We ran r2SCAN meta-GGA on LaCu4Ag in F-43m and found that its mean atomic volume is 15.9 Å^3/atom.
We ran r2SCAN meta-GGA on LaSbS$_{3}$ in Pnma and found that its electron effective mass m* is 0.64 m0.
We ran r2SCAN meta-GGA on MgTi$_{2}$Ni$_{3}$ in P4/mmm and found that its interband ε$_{2}$ at 0.5 eV is 73, its interband ε$_{2}$ at 0.75 eV is 45, its interband ε$_{2}$ at 1 eV is 24, its interband ε$_{2}$ at 1.25 eV is 16, its interband ε$_{2}$ at 1.5 eV is 14 and its interband ε$_{2}$ at 2 eV is 12.
We ran r2SCAN meta-GGA on ScZr$_{2}$Rh in Immm and found that its scandium 3d occupation number per atom is 1.7, its Sc 3d-band center vs. E$_{F}$ (occupied states) is -1.74 eV, its zirconium 4d occupation number per atom is 3.1, its Zr 4d-band center vs. E$_{F}$ (occupied states) is -1.87 eV, its rhodium 4d occupation number per atom is 8.3 and its Rh 4d-band center vs. E$_{F}$ (occupied states) is -3.11 eV.
We ran r²SCAN+U+rVV10 on RbCu$_{2}$HgCl$_{6}$ in P-1 and found that its total magnetic moment per atom is 0.00 μ_B/atom.
When KNaAg$_{2}$Se$_{2}$ in P-3m1 is calculated with r²SCAN+rVV10, the electron effective mass m* is 0.10 m0.
We ran r2SCAN meta-GGA on Cu2Zn3Ga in C2/m and found that its CIELAB lightness is 84, its CIELAB a* (+ red, − green) is -1, its yellowness (b*) is -1 and its C*$_{ab}$ is 1.
We ran HSE06 hybrid DFT on NiSiSb in P2$_{1}$/c and found that its theoretical band gap in the presence of spin-orbit coupling is 0.00 eV.